[r2SCAN+rVV10] BaGeP2 in C2/c: elastic constant C11 = 82.1 GPa, elastic constant C12 = 37.1 GPa, elastic constant C13 = 39.3 GPa, elastic constant C22 = 81.5 GPa, elastic constant C23 = 39.2 GPa, elastic constant C33 = 106 GPa
[r2SCAN meta-GGA] ThAu2Si2 in I4/mmm, no. 139: elastic constant C11 = 197 GPa, elastic constant C12 = 75.8 GPa, elastic constant C13 = 124 GPa, elastic constant C33 = 211 GPa, elastic constant C44 = 72.5 GPa, elastic constant C66 = 35.0 GPa
[r2SCAN meta-GGA] La3Ni4Zn4 in Immm, no. 71: elastic constant C11 = 94.6 GPa, elastic constant C12 = 73.6 GPa, elastic constant C13 = 63.4 GPa, elastic constant C22 = 112 GPa, elastic constant C23 = 55.2 GPa, elastic constant C33 = 129 GPa
[r2SCAN+rVV10] La3YSe4 in Cmmm, no. 65: elastic constant C44 = 17.6 GPa, elastic constant C55 = 86.4 GPa, elastic constant C66 = 15.3 GPa
[r2SCAN+rVV10] Ba6PS2I3 in C2/m, no. 12: elastic constant C11 = 57.8 GPa, elastic constant C12 = 17.9 GPa, elastic constant C13 = 26.9 GPa, elastic constant C22 = 57.6 GPa, elastic constant C23 = 26.8 GPa, elastic constant C33 = 46.5 GPa
[r2SCAN meta-GGA] BaAu2Al2 in C2/c, no. 15: elastic constant C11 = 97.5 GPa, elastic constant C12 = 69.5 GPa, elastic constant C13 = 50.4 GPa, elastic constant C22 = 82.1 GPa, elastic constant C23 = 50.0 GPa, elastic constant C33 = 87.1 GPa
[r2SCAN meta-GGA] Cr4Mn3 in I4/mmm, no. 139: elastic constant C11 = 213 GPa, elastic constant C12 = 20.6 GPa, elastic constant C13 = 55.2 GPa, elastic constant C33 = 146 GPa, elastic constant C44 = 94.9 GPa, elastic constant C66 = 81.6 GPa
[r2SCAN meta-GGA] Li2MgBr4 in Cmmm, no. 65: elastic constant C44 = 16.3 GPa, elastic constant C55 = 10.5 GPa, elastic constant C66 = 15.6 GPa
[r2SCAN+rVV10] C4H8Br2CdN8 in P2_1/c, no. 14: elastic constant C11 = 26.8 GPa, elastic constant C12 = 13.0 GPa, elastic constant C13 = 21.0 GPa, elastic constant C22 = 31.7 GPa, elastic constant C23 = 15.8 GPa, elastic constant C33 = 52.3 GPa
[r2SCAN meta-GGA] Ga4SnS7 in Pc, no. 7: elastic constant C11 = 86.1 GPa, elastic constant C12 = 18.0 GPa, elastic constant C13 = 11.6 GPa, elastic constant C22 = 64.7 GPa, elastic constant C23 = 15.3 GPa, elastic constant C33 = 71.9 GPa
[r2SCAN+U] Ni-diopside (CaNiSi2O6): elastic constant C46 = 1.1 GPa
[r2SCAN meta-GGA] Sr2Ir2O7 in Fd-3m, no. 227: elastic constant C11 = 257 GPa, elastic constant C12 = 129 GPa, elastic constant C44 = 99.6 GPa
[r2SCAN meta-GGA] Mn3Ru3ZnP4 in P-6m2, no. 187: elastic constant C11 = 290 GPa, elastic constant C12 = 131 GPa, elastic constant C13 = 128 GPa, elastic constant C33 = 196 GPa, elastic constant C44 = 61.6 GPa
[r2SCAN+rVV10] C35H24N2O14Rh2 in P-1, no. 2: elastic constant C24 = 4.1 GPa, elastic constant C25 = -0.7 GPa, elastic constant C26 = -1.4 GPa, elastic constant C34 = -3.4 GPa, elastic constant C35 = 0.4 GPa, elastic constant C36 = -0.5 GPa
[r2SCAN meta-GGA] CoInTiS3 in P21/m: elastic constant C46 = 5.8 GPa
[r2SCAN meta-GGA] Sc5SeS4 in Immm, no. 71: elastic constant C11 = 174 GPa, elastic constant C12 = 31.5 GPa, elastic constant C13 = 102 GPa, elastic constant C22 = 242 GPa, elastic constant C23 = 32.1 GPa, elastic constant C33 = 175 GPa
[r2SCAN meta-GGA] Mg16InAl12 in Cm, no. 8: elastic constant C11 = 100 GPa, elastic constant C12 = 29.8 GPa, elastic constant C13 = 31.6 GPa, elastic constant C22 = 89.2 GPa, elastic constant C23 = 46.9 GPa, elastic constant C33 = 82.7 GPa
[r2SCAN meta-GGA] CsCl-type CsAu in Pm-3m: elastic constant C11 = 22.3 GPa, elastic constant C12 = 9.9 GPa, elastic constant C44 = 9.5 GPa
[r2SCAN meta-GGA] Hf3Co2Pd in P4/mmm, no. 123: elastic constant C11 = 224 GPa, elastic constant C12 = 97.4 GPa, elastic constant C13 = 124 GPa, elastic constant C33 = 238 GPa, elastic constant C44 = 66.5 GPa, elastic constant C66 = 64.1 GPa
[r2SCAN+rVV10] Sb2Te5 in C2/m, no. 12: elastic constant C46 = -5.3 GPa
[r2SCAN meta-GGA] Y3MoB7 in Cmcm, no. 63: elastic constant C44 = 165 GPa, elastic constant C55 = 184 GPa, elastic constant C66 = 157 GPa
[r2SCAN meta-GGA] YZn in Pnma, no. 62: elastic constant C11 = 82.8 GPa, elastic constant C12 = 49.6 GPa, elastic constant C13 = 38.9 GPa, elastic constant C22 = 109 GPa, elastic constant C23 = 40.0 GPa, elastic constant C33 = 124 GPa
[r2SCAN meta-GGA] MnCo6Al5 in Cmmm, no. 65: elastic constant C44 = 153 GPa, elastic constant C55 = 155 GPa, elastic constant C66 = 54.1 GPa
[r2SCAN meta-GGA] HfNb2C3 in Immm: elastic constant C11 = 563 GPa, elastic constant C12 = 121 GPa, elastic constant C13 = 186 GPa, elastic constant C22 = 632 GPa, elastic constant C23 = 123 GPa, elastic constant C33 = 563 GPa